DFT results

amorphous-phase InGaZnO4, O atom (neighbours Ga at 1.85 Å (which has 4 O), In at 2.09 Å (5 O), In at 2.23 Å (5 O); 2.83 Å from the defect) at an O vacancy (charge +2; the missing O was bonded to 3 In and 1 Ga; nearest metals In at 2.2 Å, Ga at 2.2 Å, In at 2.4 Å, In at 2.9 Å and Zn at 3.5 Å), 1 eV broadening applied, energy calibrant: measured ZnO peak by r2SCAN with a full core hole (remark: not checked against measurements; a learned potential made the glass) → O K-edge XANES peak height (absolute cross section, peak 1 of 4) 1.00 Mb, O K-edge absorption cross section at the 2nd of 4 peaks 0.85 Mb, O K-edge XANES intensity at the top of peak 3 of 4 (as a cross section) 0.67 Mb, O K-edge XAS intensity at the top of peak 4 of 4 (as a cross section) 0.33 Mb
(101) face of alpha-cristobalite SiO2 with 2.4 O-bound trimethylsilyl groups and 2.4 OH groups per square nanometre, surface C atom (bonded to 3 H, and to O of the adsorbate; 1.3 Å below the adsorbate-free surface's top heavy atom) beside reacted O2 (turned into CH3O2 (with CH3 from the slab, on Si)), areal coverage of 0.61 per square nanometer by HSE06 ΔSCF on r2SCAN+rVV10 geometries (remark: its lab check passed, but had no case like this; one of several forms of this termination; other products may be lower) → EB(C 1s) (adsorbate-free surface E_vac = 0, calibrated to one experimental line) 291.50 eV